{"compound": "MgO", "space_group": "Fm-3m", "system": "B on Mg's site next to N on O's site, charge +1, spin 1/2, about Cs symmetry, nucleus: O with 1 B at 1.41 Å and 4 Mg at 2.16 to 2.25 Å, 2.44 Å from the atom with the most spin, mean of 2 alike", "method": "HSE06", "remark": "this charge is never the stable one", "principal component of A(¹⁷O) with the smallest absolute value [MHz]": 1.07, "principal component of A(¹⁷O) with the second-largest magnitude [MHz]": 1.57, "¹⁷O HFC principal value A_ii (greatest in magnitude) [MHz]": -18.5, "core correction A_1c to the ¹⁷O Fermi-contact hyperfine coupling [MHz]": 5.10}
{"compound": "α-Al2O3", "system": "(Y_Al + C_O) complex, charge +1, spin 1/2, about C1 symmetry, nucleus: O with 1 C at 1.54 Å and 3 Al at 1.88 to 2.07 Å, 1.54 Å from the atom with the most spin", "method": "HSE06", "remark": "a lower, rearranged state exists", "principal component of A(¹⁷O) with the smallest absolute value [MHz]": 1.94, "principal component of A(¹⁷O) with the second-largest magnitude [MHz]": 4.73, "¹⁷O HFC principal value A_ii (greatest in magnitude) [MHz]": -18.9, "core correction A_1c to the ¹⁷O Fermi-contact hyperfine coupling [MHz]": 3.71}
{"compound": "tetragonal rutile SnO2", "system": "Au_Sn center, charge -1, spin 1, about D2h symmetry, nucleus: O with 2 Sn at 2.02 Å and 1 Au at 2.13 Å, 2.13 Å from the atom with the most spin, mean of 2 alike", "method": "HSE06", "remark": "the ground state is unsure", "principal component of A(¹⁷O) with the smallest absolute value [MHz]": -49.1, "principal component of A(¹⁷O) with the second-largest magnitude [MHz]": -49.6, "¹⁷O HFC principal value A_ii (greatest in magnitude) [MHz]": -80.8, "core correction A_1c to the ¹⁷O Fermi-contact hyperfine coupling [MHz]": 7.88}
{"compound": "HfZrO4", "space_group": "Pc, No. 7", "system": "Sb_Hf center, polar orthorhombic phase, Hf and Zr in alternate (001) planes, charge 0, spin 1/2, about C1 symmetry, nucleus: O with 1 Hf at 2.06 Å and 2 Zr at 2.06 to 2.18 Å, 2.59 Å from the atom with the most spin", "method": "HSE06", "remark": "this charge is never the stable one", "principal component of A(¹⁷O) with the smallest absolute value [MHz]": -27.2, "principal component of A(¹⁷O) with the second-largest magnitude [MHz]": -27.2, "¹⁷O HFC principal value A_ii (greatest in magnitude) [MHz]": -43.4, "core correction A_1c to the ¹⁷O Fermi-contact hyperfine coupling [MHz]": 3.74}
{"compound": "ferroelectric orthorhombic HfO2", "system": "(Ta_Hf + C_O) complex, charge 0, spin 1/2, on the O site with 3 Hf at a mean 2.10 Å, about C1 symmetry, nucleus: O with 3 Hf at 2.14 to 2.24 Å and 1 Ta at 2.21 Å, 2.74 Å from the atom with the most spin", "method": "HSE06", "remark": "this charge is never the stable one; the electron may be partly the host's own", "principal component of A(¹⁷O) with the smallest absolute value [MHz]": -15.1, "principal component of A(¹⁷O) with the second-largest magnitude [MHz]": -15.2, "¹⁷O HFC principal value A_ii (greatest in magnitude) [MHz]": -33.3, "core correction A_1c to the ¹⁷O Fermi-contact hyperfine coupling [MHz]": 4.40}
{"compound": "cubic Y2O3", "system": "(Si_Y + N_O) complex, charge +3, spin 1/2, on the Y site with 6 O at a mean 2.28 Å, about C1 symmetry, nucleus: O with 4 Y at 2.22 to 2.35 Å, 3.12 Å from the atom with the most spin", "method": "HSE06", "principal component of A(¹⁷O) with the smallest absolute value [MHz]": -0.23, "principal component of A(¹⁷O) with the second-largest magnitude [MHz]": -0.36, "¹⁷O HFC principal value A_ii (greatest in magnitude) [MHz]": -4.20, "core correction A_1c to the ¹⁷O Fermi-contact hyperfine coupling [MHz]": 0.86}
{"compound": "HfSiO4", "space_group": "I41/amd", "system": "F on O's site next to F on O's site, charge +1, spin 1/2, about C2 symmetry, nucleus: O with 1 Si at 1.63 Å and 2 Hf at 2.13 to 2.24 Å, 3.41 Å from the atom with the most spin, mean of 2 alike", "method": "HSE06", "remark": "this charge is never the stable one", "principal component of A(¹⁷O) with the smallest absolute value [MHz]": -9.85, "principal component of A(¹⁷O) with the second-largest magnitude [MHz]": -9.95, "¹⁷O HFC principal value A_ii (greatest in magnitude) [MHz]": -17.2, "core correction A_1c to the ¹⁷O Fermi-contact hyperfine coupling [MHz]": 1.61}
{"compound": "argutite (GeO2)", "system": "(V_Ge + As_Ge) complex, charge -2, spin 1/2, about C1 symmetry, nucleus: O with 2 Ge at 1.77 Å, 2.78 Å from the atom with the most spin", "method": "HSE06", "principal component of A(¹⁷O) with the smallest absolute value [MHz]": -2.94, "principal component of A(¹⁷O) with the second-largest magnitude [MHz]": -3.05, "¹⁷O HFC principal value A_ii (greatest in magnitude) [MHz]": -11.2, "core correction A_1c to the ¹⁷O Fermi-contact hyperfine coupling [MHz]": 1.96}
{"compound": "monoclinic ZrO2", "space_group": "P2_1/c, No. 14", "system": "(V_O + Nb_Zr) complex, charge -1, spin 1, on the O site with 4 Zr at a mean 2.21 Å, about C1 symmetry, nucleus: O with 3 Zr at 2.17 to 2.19 Å and 1 Nb at 2.24 Å, 2.24 Å from the atom with the most spin", "method": "HSE06", "principal component of A(¹⁷O) with the smallest absolute value [MHz]": 0.74, "principal component of A(¹⁷O) with the second-largest magnitude [MHz]": -2.16, "¹⁷O HFC principal value A_ii (greatest in magnitude) [MHz]": 5.01, "core correction A_1c to the ¹⁷O Fermi-contact hyperfine coupling [MHz]": 0.94}
{"compound": "ZrSiO4", "space_group": "I4_1/amd, No. 141", "system": "(P_Si + F_O) complex, charge +1, spin 1/2, about Cs symmetry, nucleus: O with 1 Si at 1.65 Å and 2 Zr at 2.18 to 2.25 Å, 2.57 Å from the atom with the most spin", "method": "HSE06", "remark": "this charge is never the stable one", "principal component of A(¹⁷O) with the smallest absolute value [MHz]": -25.6, "principal component of A(¹⁷O) with the second-largest magnitude [MHz]": -25.7, "¹⁷O HFC principal value A_ii (greatest in magnitude) [MHz]": -55.5, "core correction A_1c to the ¹⁷O Fermi-contact hyperfine coupling [MHz]": 7.43}
{"compound": "tetragonal SrTiO3", "space_group": "I4/mcm", "system": "Rh on Ti's site, charge 0, spin 1/2, about C1 symmetry, nucleus: O with 1 Rh at 1.94 Å, 1 Ti at 2.01 Å and 2 Sr at 2.64 to 2.66 Å, 1.94 Å from the atom with the most spin", "method": "HSE06", "remark": "some of the distortion may be the host's own", "principal component of A(¹⁷O) with the smallest absolute value [MHz]": 7.74, "principal component of A(¹⁷O) with the second-largest magnitude [MHz]": 9.16, "¹⁷O HFC principal value A_ii (greatest in magnitude) [MHz]": -36.8, "core correction A_1c to the ¹⁷O Fermi-contact hyperfine coupling [MHz]": 11.8}
{"compound": "beta-Ga2O3", "space_group": "C2/m", "system": "Br on O's site, charge +2, spin 1/2, on the O site with 3 Ga at a mean 1.91 Å, about C1 symmetry, nucleus: O with 3 Ga at 1.85 to 1.92 Å, 2.82 Å from the atom with the most spin", "method": "HSE06", "remark": "this charge is never the stable one", "principal component of A(¹⁷O) with the smallest absolute value [MHz]": -1.24, "principal component of A(¹⁷O) with the second-largest magnitude [MHz]": -1.48, "¹⁷O HFC principal value A_ii (greatest in magnitude) [MHz]": -16.7, "core correction A_1c to the ¹⁷O Fermi-contact hyperfine coupling [MHz]": 4.00}